{"formula": "anticotunnite lithium oxide", "case": "-3% (100) biaxial strain", "xc": "hybrid DFT (HSE06)", "calculated smallest direct gap [eV]": 8.146, "hole effective mass (harmonic mean over directions) [mₑ]": 1.395, "strain energy [meV/atom]": 9.390, "average of the two in-plane principal stresses (tension taken as positive) [GPa]": -6.878}
{"formula": "NaAc2FeO6", "sg": "Fm-3m", "xc": "DFT-PBEsol", "remark": "not the ground state", "bulk modulus B0 [GPa]": 149}
{"formula": "Hf2ZrSnS8", "sg": "No. 10", "xc": "SevenNet-l3i5+D3(BJ) (machine-learned potential)", "configurational energy (P2 ordering taken as zero) [meV/atom]": 0.038}
{"formula": "CrIr2Zn", "sg": "No. 123", "xc": "DFT-PBEsol", "DOS near EF (about ±0.2 eV) [states/eV per atom]": 0.679, "Fermi-surface average of vF [10⁵ m/s]": 4.885, "G_Hill [GPa]": 134.1, "VRH Young's modulus [GPa]": 345.1, "elastic stiffness constant C11 [GPa]": 542.9, "elastic stiffness constant C12 [GPa]": 111.5}
{"formula": "In4GaScN6", "sg": "No. 25", "xc": "v2-sregTM", "effective mass of electrons [mₑ]": 0.12}
{"formula": "NbSeS", "sg": "P3m1", "xc": "GFN1-xTB (tight binding)", "DOS near EF (about ±0.4 eV) [states/eV per atom]": 0.990, "relative energy vs. the P-3m1 ordering with 25% heteroatomic pairs [meV/atom]": -34.67}
{"formula": "NbPt3S8", "sg": "No. 12", "xc": "MACE-MPA-0 (machine-learned potential)", "remark": "doubtful: it includes the strain energy of another functional's geometry", "formation energy per atom [eV/atom]": -0.4}
{"formula": "Co3PtN", "sg": "No. 115", "xc": "HSE12", "remark": "not the ground state", "calculated electronic band gap [eV]": 0.0}
{"formula": "Hg3ZnSe2Te2", "sg": "No. 25", "xc": "r2SCANh", "V/N [Å³ per atom]": 30}
{"formula": "Mg3MnO4", "sg": "No. 65", "xc": "DFT-PBEsol", "bulk modulus B0 [GPa]": 159}
{"formula": "Sc4AsTeSe3", "sg": "No. 2", "case": "ordered P-1 structure with 39% unlike-atom pairs", "xc": "DFT (r2SCAN)", "V/N [Å³ per atom]": 24}
{"formula": "Ca2Al2Se3Te2", "sg": "No. 164", "xc": "PET-OMAD-S+D3(BJ) (machine-learned potential)", "V/N [Å³ per atom]": 27}